Calculated properties

* NbSi2 in P6_422, (11-21) surface, outer planes as cut: NbSi/Si/Si/NbSi at depths of 0.0/0.1/1.5/1.6 Å: r2SCAN+rVV10//rev-vdW-DF2 (remark: not checked against measurements) WF 4.30 eV [measured: NbSi2 (P6222): work function = 4.19 eV (298 K)]